{"formula": "Si-N bond-breaking reaction in wet etching of silicon nitride by aqueous F⁻ (cluster model SiF₃-N(SiH₃)₂)", "case": "no further explicit waters, etchant at 1 mol/L, associative path", "xc": "PBE0-D3(BJ)/SMD//B3LYP-D4", "remark": "this method missed its lab check; no saddle was found, so a constrained structure stands in for it; in ωB97M-V/SMD it lies below a neighboring minimum, so is no barrier from that side; with so few waters the separated reactants lie too high, so the etchant seems too reactive", "Gibbs energy of the second transition state relative to the separated reactants (Si-N breaks, 25 °C) [kJ/mol]": 49.0}
{"formula": "NH₂ adsorbed on ethylbenzene-precovered Ru(10-15) (1.8 PhEt/nm²)", "case": "1.69 nm² cell, PhEt: ethylbenzene", "xc": "RPBE//rev-vdW-DF2", "remark": "the same calculation in rev-vdW-DF2 missed its lab check on clean surfaces; the clean surface's cell may differ in width", "change in adsorption energy from the clean surface (positive if weaker) [eV]": 0.24}
{"formula": "Ti3SiC2", "sg": "P63/mmc", "case": "interstitial In", "xc": "RPBE on r2SCAN geometries", "remark": "not checked against measurements; it pushes an atom of Si off its site", "solution energy (against bulk In) [eV]": 2.01}
{"formula": "NH₂/NH-terminated β-Si₃N₄(0001) (6.0 and 6.0 nm⁻², respectively)", "case": "etch step (*N)2SiF2 + HCl(g) → (*N)SiClF2 + *NH (HCl breaking the Si-N back bond; once the site has reacted with 1 HF; the site also has a dative bond to *NH2), 1.50 nm² surface cell", "xc": "ωB97M-V//r2SCAN+rVV10", "remark": "not checked against measurements; other bonds change too", "reaction energy (from the separated reactants to the product, at the best site found) [eV]": -1.06}
{"formula": "wet-etch step in which aqueous F⁻ with NH₄⁺ cleaves the Si-Si bond of Si(SiH₃)₂F-SiH₃ (cluster model of Si)", "case": "3 additional explicit water molecules, 1 M preassociated etchant, associative pathway", "xc": "PBE0-D3(BJ)/SMD//B3LYP-D4", "remark": "this method missed its lab check; no saddle was found, so a constrained structure stands in for it", "Gibbs energy of the second transition state relative to the separated reactants (Si-Si breaks, 25 °C) [kJ/mol]": 82.3}
{"formula": "zinc-blende GeSi", "sg": "F-43m", "case": "interstitial C, ordered model, charge +1, 1 unpaired electron, no free-carrier scattering, 1e20 defects/cm³, 300 K, relaxation-time approximation", "xc": "PBEsol (partly with r2SCAN force constants) + T-matrix and Boltzmann transport", "remark": "the same calculation in r2SCAN missed its lab check on dopants that give free carriers; leaves out scattering by the defect's spin or reorientation; from a small supercell, whose images affect the defect strongly; the real, disordered material conducts heat much less well", "phonon frequency (below which 50% of the heat is carried) [THz]": 1.2, "phonon mean free path (below which 50% of the heat is carried) [nm]": 740}
{"formula": "SiBrCl₃* → SiBrCl₂* + Cl* on Si-terminated ZrSi₂(021) (c < a < b)", "xc": "rev-vdW-DF2", "remark": "not checked against measurements", "reaction energy (each species adsorbed separately) [eV]": -1.71}
{"formula": "rhombohedral perovskite lanthanum aluminate", "case": "H interstitial defect (Hᵢ), -1 charge state, C_i symmetry", "xc": "RPBE at r2SCAN's lattice", "mean distance from H to 2 La neighbours (for the defect's H, 80-site cell, one k-point) [Å]": 1.936}
{"formula": "hydroxylated α-Al₂O₃(1-102) slab with a terminal OH density of 4.1 nm⁻² and a bridging OH density of 4.1 nm⁻²", "case": "etch step *Al + *OH + HCl(g) + H2O(g) → *Al-Cl + H2O(g) + H2O(g) (HCl turning OH into H2O, with H2O as the proton's relay), 1.22 nm² surface cell", "xc": "RPBE//r2SCAN+rVV10", "remark": "not checked against measurements; a better way to the gas may need less; the path is probably at a poor site", "desorption energy of both gaseous products [eV]": 1.02}
{"formula": "a parallel bilayer of MgCl2 on PtSe2 midway between AbC AbC and AbC BcA stacking", "case": "sites lettered from the bottom, anions in capitals, strained to a common lattice", "xc": "optB86b-vdW", "remark": "not checked against measurements", "electrostatic potential step (vacuum above minus below) [mV]": 173.4}
{"formula": "antipolar orthorhombic (Pbca) Hf0.5Zr0.5O2 with Sc on 6.25% of the cation sites and Cl on 3.12% of the anion sites", "case": "stress-free, one quasi-random Hf15Zr15Sc2O62Cl2 cell", "xc": "HSE06 on r2SCAN+rVV10 geometries", "remark": "not checked against measurements", "energy relative to the polar Pca21 phase [meV per formula unit]": -12.5}
{"formula": "beta-Ga2O3", "sg": "C2/m", "case": "Be on Ga's site next to Fe on Ga's site, charge -1, spin 5/2, on the Ga site with 4 O at a mean 1.84 Å and the Ga site with 6 O at a mean 2.00 Å, about C1 symmetry, nucleus: O with 1 Be at 1.69 Å, 1 Fe at 1.91 Å and 1 Ga at 1.93 Å, 1.91 Å from the atom with the most spin", "xc": "PBEsol on HSE06 geometries", "isotropic ¹⁷O hyperfine coupling a [MHz]": -11.1, "axial ¹⁷O hyperfine coupling b (A∥ = a + 2b) [MHz]": -1.98, "quadrupole coupling eQVzz/h of ¹⁷O [MHz]": 2.76, "net spin on the atom (in its Voronoi cell) [electrons]": 0.254}
{"formula": "pristine (110) facet of Cu", "case": "ordered monolayer of the thiol C4H10S (R-SH → RS* + ½ H2, R = butyl), molecular coverage 5.58 nm⁻², 1 per periodic cell", "xc": "rev-vdW-DF2", "remark": "not checked against measurements; without the metal adatoms that real thiolates bind; a thicker slab binds a little more weakly", "reaction energy per molecule (from the uncoated surface and the gas, negative if favourable) [eV]": -1.75, "reaction energy per area (from the uncoated surface and the gas, negative if favourable) [eV/nm²]": -9.8}
{"formula": "otherwise H-covered 4H-SiC(11-20)", "case": "reaction CH3Cl(g) → CH3* + Cl* (dissociative adsorption; CH3 goes to the C atom and Cl to the Si atom) at two bonded surface atoms (bare Si and bare C), 1.07 nm² cell", "xc": "HSE06-D3(BJ)//r2SCAN+rVV10", "remark": "not checked against measurements", "adsorption energy before reaction (negative if bound) [eV]": -0.78, "reaction energy (from the separated reactants to the product) [eV]": -3.75}
{"formula": "a-In-La-O (In:La = 5:1) containing an H_i defect", "xc": "DFT-HSE06", "remark": "a learned potential made the glass; not checked against measurements; a larger cell would probably lower r2SCAN's barrier at some sites", "standard deviation over sites of the lowest single-hop barrier (charge -1, from H on metal to a hydroxyl) [eV]": 0.40}
{"formula": "clean anatase-TiO₂(101) slab", "case": "C atom (bonded to 2 H, C and Al; one of 2 alike) of intact adsorbed AlEt3, θ = 0.86 nm⁻²", "xc": "PBEsol ΔSCF on r2SCAN+rVV10 geometries", "remark": "its lab check passed, but had no case like this; at best metastable, as a reacted form is lower", "core-level C 1s binding energy (from the vacuum level of the adsorbate-free surface, calibrated to one measured line) [eV]": 288.25}